r2SCAN with HSE06 band edges + a hydrogenic model with r2SCAN's band mass run on tetragonal AlInP2 in P-4m2, #115, Si_In center, in the growth that favours it most, with chemical potentials relative to the elements of 0 eV for Si and -0.39 eV for In (remark: not checked against measurements) finished: charge-state 0 formation energy (E_F at the VB maximum) = 1.31 eV
transition-state theory with Eckart tunneling on PW6B95-D3(BJ)//ωB97X-D3(BJ) run on reaction of RhF6 with HCOOH to form Rh(HCOO)F5 and HF in the gas phase (remark: the same calculation in ωB97M-V missed its lab check on rates; another path may be far faster) finished: log₁₀[k_∞(100 °C)/(cm³ molec⁻¹ s⁻¹)] = -25.3, log₁₀[k_∞(200 °C)/(cm³ molec⁻¹ s⁻¹)] = -22.7, log₁₀[k_∞(300 °C)/(cm³ molec⁻¹ s⁻¹)] = -20.9, log₁₀[k_∞(400 °C)/(cm³ molec⁻¹ s⁻¹)] = -19.6